First-principles data

* W replacing Ni at the coincidence interface between NiAl(110) and Ru(0001), solute on the most compressed Ni site, 1 solute per 0.93 nm², 8:15 surface-cell match, 30° rotation, Ru strained -0.2% and -2.2%: r²SCAN (remark: not checked against measurements; an idealized interface, with no sites tried inside the Ru) segregation energy from a substitutional site in bulk NiAl (negative if bound) -0.05 eV
* Mn in place of Ni at the NiAl(110) / TaN(0001) (WC-type, Ta-terminated) coincidence interface, one solute atom per 1.51 nm², with TaN strained 1.5% and -0.6% to fit a 13:20 surface-cell match at 16.1° rotation: r²SCAN (remark: not checked against measurements; an idealized interface, with no sites tried inside the TaN) segregation energy from a substitutional site in bulk NiAl (negative if bound) (most stable site) -0.57 eV
* magnesium substituting for nickel at the Σ9 (221)[1-10] symmetric tilt grain boundary in CsCl-type NiAl, solute on the Ni site 1.3 Å away from the interface plane, boundary area of 0.74 nm² per solute atom: r²SCAN (remark: not checked against measurements) segregation energy from a substitutional site in bulk NiAl (negative if bound) -0.59 eV